Within harmonic transition-state theory on rev-vdW-DF2, the reaction CH3CH2OH* → CH3CHOH* + H* on Mo(110) precovered with 10.7 O per nm² (1.12 nm² cell) (remark: this method missed its lab check on clean surfaces' barriers; the layer rearranges into a lower form than its reference; the layer has a lower arrangement that the search missed) is found to have a log10(k$_{rev}$/s⁻¹) at 300 °C, per site at unit coverages of 3.7.